[DFT-r2SCAN] monoclinic (P21/c) ZrO2 with In on 6.25% of the cation sites and Nb on 6.25% of the cation sites, stress-free, one quasi-random Zr28In2Nb2O64 cell (remark: not checked against measurements): energy relative to the polar orthorhombic Pca2_1 phase = -42.7 meV per formula unit
[LAK on r2SCAN geometries] amorphous In-Ga-Zn-O (In:Ga:Zn = 2:2:1), O atom (bonded to 3 In; 3.31 Å from the defect) at interstitial H (charge -1; as a hydroxyl; nearest metals In at 2.6 Å, In at 2.8 Å, In at 2.9 Å, Ga at 3.0 Å and In at 3.1 Å) (remark: such values missed their lab check; a learned potential made the glass; the structure isn't a minimum in HSE06; metals trap two of the electrons, and in HSE06 such forms are almost never as stable as charge +1; includes a lasting rearrangement of the glass): ¹⁷O quadrupole coupling C_Q (eQV_zz/h) = 6.32 MHz
[rev-vdW-DF2//r2SCAN+rVV10] hydroxylated m-ZrO2(-111), bridging OH coverage 4.5 nm⁻², reaction O-H* + HfCp2Me2 → O-Hf(C5H5)2Me* + CH4 (HfCp2Me2 = bis(cyclopentadienyl)dimethylhafnium), cell footprint 1.33 nm² (remark: r2SCAN+rVV10 missed its lab check on barriers): energy of the transition state with respect to the separated reactants = -0.45 eV
[r2SCAN + a Boltzmann size-effect model] CaCu5-type LaCu5 (P6/mmm), (0001) surface orientation, in-plane transport direction orthogonal to [11-20], no grain boundaries, purely diffuse surface scattering (remark: not checked against measurements; its bulk resistivity comes from a calculation that missed its lab check; the phonons aren't converged): line resistivity at 295 K (5 nm CD, aspect ratio 1) = 60.8 micro-ohm cm, line resistivity at 295 K (10 nm CD, aspect ratio 1) = 47.0 micro-ohm cm, line resistivity at 295 K (20 nm CD, aspect ratio 1) = 40.0 micro-ohm cm
[scalar-relativistic ωB97M-V] isolated neutral I–Au atom pair, lowest-energy electronic solution found, classical scattering integral over the repulsive part of the pair potential, energy as E_CM (remark: not checked against measurements): transport cross section at 100 eV = 5.79 Å², transport cross section at 300 eV = 3.89 Å², transport cross section at 1000 eV = 2.28 Å², transport cross section at 3000 eV = 1.28 Å²
[B3LYP-D4/C-PCM] second intermediate in the aqueous cleavage of the Hf-O bond of Hf(OH)3-OHf(OH)3 (a cluster model of HfO2) by two HF, 3 further explicit waters, etchant at 1 mol/L, its parts already together, a path on which the metal first binds the new group; at this point: with the bond whole and a new group other than water on the metal: r(Hf–O_leaving) = 2.170 Å
[scalar-relativistic Hartree-Fock] an isolated pair of neutral Al and Ir atoms, lowest electronic state found, relative to the separate atoms (remark: not checked against measurements): interaction potential at an internuclear distance of 0.25 Å = 9393.8 eV, interaction potential at an internuclear distance of 0.3 Å = 5998.8 eV, interaction potential at an internuclear distance of 0.35 Å = 4028.7 eV, interaction potential at an internuclear distance of 0.4 Å = 2811.4 eV, interaction potential at an internuclear distance of 0.45 Å = 2003.7 eV, interaction potential at an internuclear distance of 0.5 Å = 1449.5 eV
[HSE06 ΔSCF on r2SCAN+rVV10 geometries] fluorinated monoclinic HfO2(-111), with 18.3 F per nm², surface Hf atom (bonded to 3 O and 4 F, and to I of the adsorbate; 1.9 Å below the adsorbate-free surface's top heavy atom) beside reacted HfI4 (split into HfI3 (on F) and I (on Hf)), coverage 0.76 per nm² (remark: its lab check passed, but had no case like this; the surface is metastable, as it has a lower form; other products may be lower; less sure, as electrons probably drifted into a level that the hole pulls down; less sure for a transition metal in a compound): Hf 4f7/2 chemical shift referenced to the substrate's own Hf 4f7/2 line = 0.49 eV
[RPBE//r2SCAN+rVV10] fluorinated bixbyite In2O3(111) with 3.4 bridging F/nm², after substituting 2 F for each of 0.6 O/nm², reaction O(surface) + 2 HF(g) → 2 F(surface) + H2O(g), simulation cell with a 1.78 nm² cross-section parallel to the surface (remark: not checked against measurements): coverage-averaged reaction energy, 0 → this coverage = -0.97 eV
[DFT-HSE06] substitutional N at the O site in an amorphous SiO2 stack between Ru(0001) electrodes with 1.1 extra O/nm², interface 1, a-SiO2 side, 4.4 Å from the electrode's surface plane, site bonded to 2 Si, 10.5×10¹³ /cm² (remark: one site in one model; includes a false magnetism of the electrode; only its sign was checked against measurements): ΔΦ_e, positive for increasing effective work function = 2.19 eV
[rev-vdW-DF2//r2SCAN+rVV10] pristine Mo(110), reaction Ru(EtCp)2 → C14H17Ru* + H* (by C-H scission; Ru(EtCp)2 = bis(ethylcyclopentadienyl)ruthenium) at a full inhibitor layer of 3-hexyne (bound by hexyne → C6H9* + ½ H2; 3.3 per nm²), cell footprint 1.54 nm² (remark: not checked against measurements; the inhibitors move aside, over an unknown barrier): ΔE, separated reactants → adsorbed products = 0.45 eV
[DFT-r2SCAN] amorphous indium zinc oxide with an atomic In:Zn ratio of 1:5, O atom (bonded to 4 Zn at 1.92 to 2.06 Å) (the higher in coupling of 2 such), defect-free quenched configuration #1 (remark: such values missed their lab check; a learned potential made the glass): ¹⁷O quadrupole coupling C_Q (eQV_zz/h) = 1.50 MHz, asymmetry parameter of the nuclear quadrupole interaction = 0.21
[rev-vdW-DF2] Si3N4(0001) (β phase, clean surface), band of the C-C stretch of CH3 bonded to C (mixed with the rock of CH3 bonded to C; the lower in wavenumber of 2 such; one mode per cell) at the reacting site after the step Hf(NEtMe)4 → Hf(NEtMe)3* + NEtMe*, cell covering 1.5 square nanometres (remark: such values missed their lab check in r2SCAN+rVV10; the product may have lower forms): harmonic wavenumber = 891 cm^-1
[DFT-r2SCAN] oxygen vacancy in Pt(111)/a-SiO2/Pt(111) stack, 1.7 Å from the outermost electrode layer at interface 2, site with 2 Pt + 1 Si nearest neighbours, areal density 9.9×10¹³ cm⁻² (remark: one site in one model; includes a wider rearrangement of the stack; another form of the defect shifts it differently; only its sign was checked against measurements): ΔΦ_e, positive for increasing effective work function = -0.20 eV
[r2SCAN+rVV10] (110) slab in vacuum with 10 cation layers cleaved from bulk rock-salt GaN (space group Fm-3m), without adsorbed species (remark: not checked against measurements; it may have no barrier to the lower form; only metastable): mean cation–N bond length for 4-coordinate N at the surface = 2.04 Å, average Bader charge on surface N atoms bonded to 4 cations = -1.46 e
[DFT-PBEsol] lone W ad-atom on Al(111), unreacted on the surface (remark: the same calculation in r2SCAN+rVV10 missed its lab check): single-atom adsorption strength relative to the gas-phase atom (higher = more strongly bound) = 4.66 eV
[r2SCAN + Boltzmann transport with a constant mean free path] PdAsSe (P213), r2SCAN structure (remark: this method missed its lab check; the mean Hall coefficient's sign depends on the scattering that is assumed): ordinary R_H at 295 K (low-field limit, negative if electron-like) = 2.43 ×10⁻¹⁰ m³/C
[LAK on r2SCAN geometries] Tl-doped Ge (Fd-3m, 6.8×10²⁰ cm⁻³, 1.56 at.% substitutional Tl), periodically repeated neutral dopants, lattice constants fixed at the undoped r2SCAN values, no SOC, L-point conduction band edge (remark: not checked against measurements): Fermi energy below the valence band edge for jellium doping of the pure host to the same hole density = 0.321 eV
[optB88-vdW on rev-vdW-DF2 geometries] clean cobalt (0001) surface, ordered monolayer of the phosphonic acid C8H19O3P (R-PO(OH)2 → RPO3* + H2, R = octyl), molecules packed at 3.81 per nm², 1 to a cell (remark: not checked against measurements; uncertain by about 0.2 μB): change in spin moment of the ferromagnetic slab upon adsorption = 0.1 μB per molecule
[ωB97M-V//PBE0-D3(BJ)] gas-phase reaction Sr(MeCp)2 → Sr(MeCp) + MeCp (remark: not checked against measurements): DH_298 (bond dissociation enthalpy) = 367.5 kJ/mol, ΔG_r at 298 K and 1 bar = 311 kJ/mol, ΔG_r at 500 K and 1 bar = 271 kJ/mol, ΔG_r at 700 K and 1 bar = 230 kJ/mol
[r2SCAN+rVV10] Hf0.5Zr0.5O2:Sc (Pca2₁, 6.25% cation-site substitution, 1.56% of O sites vacant for charge balance), coherent with the (001) plane of the polar phase at +3% biaxial strain, in its own most stable orientation, one SQS supercell (Hf15Zr15Sc2O63): effective coordination number of Sc = 5.9, d_mean(Sc), bond length = 2.145 Å, effective coordination number of Hf = 6.5, d_mean(Hf), bond length = 2.139 Å, effective coordination number of Zr = 6.4, d_mean(Zr), bond length = 2.150 Å
[DFT-r2SCAN] amorphous In-Ga-Zn oxide (In:Ga:Zn = 1:3:6), O atom (bonded to 1 In and 2 Zn; 3.14 Å from the defect) at an O vacancy (charge +2; the missing O was bonded to 1 In, 2 Ga and 1 Zn; nearest metals Zn at 2.3 Å, In at 2.6 Å, Ga at 2.8 Å, Ga at 2.9 Å and Ga at 3.1 Å) (remark: such values missed their lab check; a learned potential made the glass): ¹⁷O quadrupole coupling C_Q (eQV_zz/h) = 4.30 MHz, asymmetry parameter of the nuclear quadrupole interaction = 0.85
[optB88-vdW//r2SCAN+rVV10] pristine Ru(0001), reaction SiMe3(OMe) → SiMe3* + OMe* (SiMe3(OMe) = methoxytrimethylsilane), cell footprint 1.01 nm² (remark: r2SCAN+rVV10 missed its lab check on barriers; from a constrained structure, not a true saddle): barrier height measured from the adsorbed state = 0.89 eV, energy of the transition state with respect to the separated reactants = 0.08 eV
[ωB97X-D3(BJ)] the reactant complex of the gas-phase oxidative addition RhCl(PF3) + CH4 → RhH(CH3)Cl(PF3), triplet (remark: a structure keeps a stray imaginary mode): d(C–H) for the bond broken by the reaction = 1.10 Å, C-H Mayer bond order (bond broken by the reaction) = 0.94, Rh–C separation for the bond created by the reaction = 2.91 Å, Mayer bond order for the rhodium–carbon bond established in the course of the reaction = 0.13, Rh–H separation for the bond created by the reaction = 2.46 Å, Mayer bond order for the rhodium–hydrogen bond established in the course of the reaction = 0.05